First-principles data

We ran scalar-relativistic r2SCAN on an isolated pair of neutral B and Ar atoms (lowest electronic state found, spin-unrestricted) and found that its expectation value of S² (0.3 Å apart) is 0.76, its expectation value of S² (0.35 Å apart) is 0.76, its expectation value of S² (0.4 Å apart) is 0.76, its expectation value of S² (0.45 Å apart) is 0.76, its expectation value of S² (0.5 Å apart) is 0.76 and its expectation value of S² (0.6 Å apart) is 3.75. When an isolated system of one neutral krypton atom and one neutral cadmium atom (different orbitals for different spins, lowest state found) is calculated with scalar-relativistic r2SCAN, the expectation value of S² (0.3 Å apart) is 2.00, the expectation value of S² (0.35 Å apart) is 0.00, the expectation value of S² (0.4 Å apart) is 2.00, the expectation value of S² (0.45 Å apart) is 6.00, the expectation value of S² (0.5 Å apart) is 2.01 and the expectation value of S² (0.6 Å apart) is 2.02.